[r²SCAN+rVV10] In₃CuI₄ (space group #217): formation energy = -0.4 eV atom⁻¹
[r2SCAN] V₂PdO₆ (space group #10): formation energy = -2.0 eV atom⁻¹
[r2SCAN] Sc3AlN (space group Pm-3m): formation energy = -1.2 eV atom⁻¹
[PBEsol] LuMgPdIn4 (space group P4/mmm): formation energy = -0.4 eV atom⁻¹
[r2SCAN] PdNiCaBa₂ (space group #12): formation energy = -0.2 eV atom⁻¹
[r2SCAN] ReScGe₂ (space group #55): formation energy = -0.5 eV atom⁻¹
[r²SCAN+D4] AlCl₃O₃ (space group #176): formation energy = -1.0 eV atom⁻¹
[r2SCAN] Ga₃Li (space group #194): formation energy = -0.1 eV atom⁻¹
[r2SCAN] γ-MnO2 (space group C2/m): formation energy = -2.0 eV atom⁻¹ [expt.: MnO2 (phase not stated): formation enthalpy = -124.5 kcal/mol (298 K, crystalline)]
[r2SCAN] ThLaP₂ (space group #166): formation energy = -1.8 eV atom⁻¹
[PBEsol] Pd₄H₃ (space group #166): formation energy = -0.2 eV atom⁻¹
[r²SCAN+rVV10] SnAlCaH (space group #156): formation energy = -0.5 eV atom⁻¹
[r²SCAN+rVV10] CoTe₂ (space group #164): formation energy = -0.2 eV atom⁻¹ [expt.: CoTe2 (Pnnm): formation enthalpy = -19.5 kcal/mol, or -0.282 eV/atom (measured at 603-723 K, corrected to 298 K with estimated heat capacity change, emf cell)]
[PBE] awaruite (Ni₃Fe): formation energy = -0.1 eV atom⁻¹
[PBE] Zn₃Pd₂Na (space group #191): formation energy = -0.4 eV atom⁻¹
[r2SCAN] PrLi₂Br₃ (space group #160): formation energy = -1.6 eV atom⁻¹
[r²SCAN+rVV10] SnCsBr₃ (space group #140): formation energy = -1.4 eV atom⁻¹
[r2SCAN] Sn₅Zn₂P₄Cl₄ (space group #10): formation energy = -0.5 eV atom⁻¹
[PBE] BeKAs (space group #194): formation energy = -0.4 eV atom⁻¹
[r2SCAN] SrPF₆Cl (space group #62): formation energy = -3.1 eV atom⁻¹
[r2SCAN] ordered Mg₀.₇₅Zn₀.₂₅O (space group #139): formation energy = -2.6 eV atom⁻¹
[PBEsol] Bi₂Pd₂YNa (space group #194): formation energy = -0.6 eV atom⁻¹
[PBE0] ZnMg₂TeO₆ (space group #2): formation energy = -1.9 eV atom⁻¹
[r2SCAN] BiAgRb₂ (space group #63): formation energy = -0.4 eV atom⁻¹